r2SCAN+D3(BJ)-ATM gives a (100) slab of CdCl2F2Rb2 (I4/mmm) (6.9 Å slab) an electron affinity of 1.90 eV.
r2SCAN+SOC predicts that a (110) slab of BaSr2Zn (P4mm) (11.4 Å slab) has a work function of 2.57 eV.
HSE06 gives a neutral Te-on-Hg antisite in Cd2HgZnTe4 (P-42m) (32-atom cell) a mean outward shift of the defect site's first shell of neighbours of 0.172 Å and a largest shift of a host atom of 0.272 Å.
r2SCAN predicts that Ge incorporated on the Al sublattice (Ge_Al) in AlCuNi2 (I4/mmm) (substitution level 1/8) has a lattice constant a of 3.724 Å, a lattice constant c of 6.499 Å, a mean distance from the doped site to its 12 nearest neighbours of 2.521 Å and a change in volume per atom of 0.130 %.
r2SCAN+SOC gives a neutral Ti vacancy (V_Ti) in Ni2Si2TaTi (Amm2) (24-atom supercell) a density of states within about 0.4 eV of the Fermi level of 0.642 states/eV per atom.
HSE06 predicts that PtSi2Ti2 (P4/mbm) has a density of states within about 0.4 eV of the Fermi level of 0.407 states/eV per atom.
BEEF-vdW predicts that a neutral Mg vacancy (V_Mg) in MgPb2S2Se (I4/mmm) (30-atom supercell) has a computed widest gap near the Fermi level of 1.055 eV and a computed gap between filled and empty levels of 0.000 eV.
HSE12 gives the (100) surface of Pb5Se2Te3 (I4/mmm) (8.9 Å film) a computed band gap of 1.44 eV.
MACE-MPA-0 (machine-learned potential) predicts that TaMnNi5Rh (Pmmm) has a shear modulus (Hill average) of 100.7 GPa, a Young's modulus (Hill average) of 261.4 GPa, a highest zone-centre vibration of the computed cell of 255.8 cm⁻¹, an energy of mixing from TaMnRh6 and TaMnNi6 in the P4/mmm structure of -0.910 meV/atom, a Poisson's ratio (Hill average) of 0.298 and a longitudinal speed of sound in a polycrystal of 5.768 km/s.
r2SCAN gives substitutional Y (Y_Pd) in palladium (Pd) (substitution level 1/27) a density of states within about 0.4 eV of the Fermi level of 1.489 states/eV per atom.
AM05 gives a (11-20)-oriented slab of Co3Cu (≈7-Å-thick layer, film plane {110} in the underlying cubic frame, outermost Cu exchanged for Ag) a magnetic moment of 1.23 μB/atom.
rev-vdW-DF2 gives a nanosheet of Pt2S3Se (C2/m) (2-layer) an electron affinity of 4.97 eV.
EAM (force field) predicts that Co2Ni3Pd2 (Imm2) has a bulk modulus of 159 GPa.
PBEsol gives Ge2SnZr5 (Fmmm) a density of states within about 0.4 eV of the Fermi level of 0.944 states/eV per atom.
r2SCAN predicts that InN4ScY2 (Pmm2) has a volume of 13.4 Å³/atom.
r2SCAN+D4 gives a neutral Ga-on-Al antisite (site 3 of 3) in GaAl3N4 (Cc) (32-atom cell, from the pure elements) a formation energy of 1.90 eV.